Computed values

Within DFT (PBEsol), BaCdIn3 in I-4m2 (+1% uniaxial strain along [100]) is found to have a density of states N(E) averaged over approximately EF ± 0.2 eV of 0.345 states/eV per atom, a strain energy of 0.485 meV/atom and an axial stress under uniaxial loading (tensile positive) of 0.393 GPa.